Calculated properties

non-crystalline InGaZnO4 formed by cooling at 3 kelvin per picosecond, O atom (bonded to 1 In, 1 Ga and 2 Zn; 2.87 Å from the defect) at an O vacancy holding two H (charge +2; as one H on metal and a hydroxyl; the missing O was bonded to 3 Ga; nearest metals Ga at 1.6 Å, Ga at 2.1 Å, Ga at 2.7 Å, Ga at 2.9 Å and In at 3.4 Å) | LAK on r²SCAN geometries (remark: such values missed their lab check; a learned potential made the glass; includes a lasting rearrangement of the glass) | ¹⁷O quadrupolar coupling constant C_Q: -2.88 MHz